DFT results

| compound | case | theory | remark | shortest bond from adsorbate B to surface W [Å] |
|---|---|---|---|---|
| B2H6 adsorbed on the bare (110) facet of W | adsorbed without dissociation, 0.88/nm² | rev-vdW-DF2 | partly dissociated, with a bond stretched by over 18%; at best metastable, as a reacted form is lower in r2SCAN+rVV10 | 2.33 |